Computed values

rev-vdW-DF2 run on bare m-WO₃(001) surface, ordered monolayer of the sulfonic acid C6H6O3S (R-SO3H → RSO3* + H*, R = phenyl, H* on a surface anion), molecular coverage 1.84 nm⁻², 1 per periodic cell (remark: this kind of calculation missed its lab check; protons moved, so the layer isn't quite the equation's product) finished: film thickness from the topmost atom of the uncoated substrate to the topmost atom of the monolayer, ignoring hydrogen = 3.5 angstrom
r²SCAN run on non-crystalline In–Ga–Zn oxide with [In]:[Ga]:[Zn] = 3:1:2, 96 O atoms, quenched structure 4, no defects (remark: not checked against measurements; a learned potential made the glass) finished: initial-state O 1s core-electron binding energy (CEBE) relative to the mean of all O atoms, averaged across the 5 with bonds to 1 In and 3 Zn = 0.21 eV
rev-vdW-DF2//r2SCAN+rVV10 run on amorphous HfO2 with 6.7 OH per nm², reaction O-[C3H9Si]* + Hf(NMe2)4 → O-Hf(NMe2)3* + [C3H9Si]NMe2 (Hf(NMe2)4 = tetrakis(dimethylamido)hafnium) at a full inhibitor layer of hexamethyldisilazane (bound by SiMe3(NHSiMe3) + H* → SiC3H9* + SiC3H11N; 2.5 per nm²), less one molecule per cell,, 1.19 nm² cell (remark: not checked against measurements; from a constrained structure, not a true saddle; one patch of a glass that a learned potential made; other bonds change too) finished: TS energy relative to separated reactants = 0.05 eV, activation barrier relative to the adsorbed state = 0.96 eV
r2SCAN+rVV10 run on MoS₂ monolayer with an O adatom density of 0.7 nm⁻², lateral cell area of 1.40 nm² finished: nbb,broken per simulation cell = 0.0
a collision-limit estimate on r2SCAN-D4//PBE0-D3(BJ) run on the gas-phase reaction Rh(CO)3 → Rh(CO)2 + CO (remark: not checked against measurements) finished: log10 of an upper bound on the high-pressure rate constant in s⁻¹ at 200 °C = 0.5, log10 of an upper bound on the high-pressure rate constant in s⁻¹ at 300 °C = 3.4, log10 of an upper bound on the high-pressure rate constant in s⁻¹ at 400 °C = 5.5
r2SCAN+rVV10 run on polar orthorhombic (Pca21) HfO2 with Y on 6.25% of the cation sites and Ta on 6.25% of the cation sites, (001) film at -2% biaxial strain, one quasi-random Hf28Y2Ta2O64 cell, single domain, axis 1 the long one and 3 along the polarization as counted from fluorite finished: clamped-ion e33 = 0.66 C/m², ionic contribution to the piezoelectric coefficient e33 = -1.50 C/m², elastic stiffness coefficient C33, clamped-ion contribution = 468 GPa
LDA on r2SCAN+rVV10 geometries run on a free-standing (0001) film of 6 cation layers cut from wurtzite (P63mc) AlN, 2×2 cell, with 2 × (NH2⁻ added on the positive face and H⁺ added on the negative face) per 33 Å² cell (remark: not checked against measurements; unsure, as the film's gap is nearly or fully closed in r2SCAN+rVV10; includes the effect of the field from its faces' net charge) finished: surface excess energy per unit area relative to the parent crystal and gaseous NH₃ at 0 K, averaged over both sides = 1.201 J/m², energy relative to bulk wurtzite (P63mc) and isolated NH₃ at 0 K = 208.1 meV per cation, E(products) − E(reactants) per pair of charges put on the faces when the bare slab takes up NH₃ = -5.221 eV
RPBE//r2SCAN+rVV10 run on otherwise H-covered Si(001)-2×1 with rebonded SB steps, reaction Ga(CH3)3(g) → Ga(CH3)2* + CH3* (dissociative adsorption) at the two atoms of the upper terrace's last dimer (bare Si and bare Si), 4.73 nm² cell (remark: not checked against measurements; a bare dimer is flat rather than buckled in some state) finished: E_ads before reaction (negative = bound) = -0.11 eV, E(product) − E(separated reactants) = -2.05 eV